amorphous SiO2 with 4.1 F per nm², etch step (*O)SiF3 + CF3(g) → *OCF3 + SiF3(g) (CF3• breaking the last Si-O back bond, from the O side; once the site has reacted with 1 HF), at a site where one Si atom starts bonded to F at 1.56, F at 1.56, F at 1.57, O at 1.60 Å, 1.45 nm² cell by transition-state theory on RPBE//r²SCAN+rVV10 (remark: r2SCAN+rVV10 missed its lab check on barriers; one patch of a glass that a learned potential made; one site of one small amorphous model; semilocal DFT tends to lower or remove radicals' barriers; the surface is metastable, as it has a lower form) => log10 of the reaction rate per free site (s⁻¹) from the gas at 1 Torr and 25 °C -41.7, log10 of the reaction rate per free site (s⁻¹) from the gas at 1 Torr and 250 °C -23.1, log10 of the reaction rate per free site (s⁻¹) from the gas at 1 Torr and 600 °C -13.1
Ge(100)-2×1 with the dangling bond of every dimer atom saturated by one H, etch step Br2(g) → Br (on a further H) + Br (on the site's own Ge and its neighbour Ge), with the surface's Ge-Ge (the named bond) and Ge-H parted, which frees HBr (the first reaction of Br2 near the Ge-Ge dimer bond of (*Ge)2(*GeH)GeBr), 1.28 nm² supercell by transition-state theory on r²SCAN+rVV10 (remark: this method missed its lab check on barriers; another bond may react more easily) => log10 of the reaction rate per free site in s⁻¹ from the gas phase at 1 Torr and 25 °C 2.8, log10 of the reaction rate per free site in s⁻¹ from the gas phase at 1 Torr and 250 °C 2.6, log10 of the reaction rate per free site in s⁻¹ from the gas phase at 1 Torr and 600 °C 2.6, log10 k (k in s⁻¹, reaction from the adsorbed state, 25 °C) 6.6, log10 k (k in s⁻¹, reaction from the adsorbed state, 250 °C) 9.1, log10 k (k in s⁻¹, reaction from the adsorbed state, 600 °C) 10.4